Calculated properties

* AgInTe2 (silver indium telluride) (I-42d), interstitial Ag: r²SCAN+rVV10 with HSE06 band edges transition level above valence band (+1/0) 0.98 eV, transition level below conduction band (+1/0) 0.01 eV
* Sr2GeO4 (Fddd), Ge vacancy, in the growth that favours it most: r²SCAN with HSE06 band edges (remark: further charges may be stable) formation energy with Fermi level in mid gap 4.83 eV
* (011) orthorhombic cesium perrhenate surface, outermost layer Cs, subsurface O: r2SCAN theoretical gap at face 4.81 eV
* baddeleyite (zirconia), C–Ga complex (C_{O}–Ga_{Zr}): r2SCAN (remark: the host may rearrange around C_O(+4)) binding energy (positive if they attract) (C_O(+4) + Ga_Zr(-1) → C_O–Ga_Zr(+3)) 2.86 eV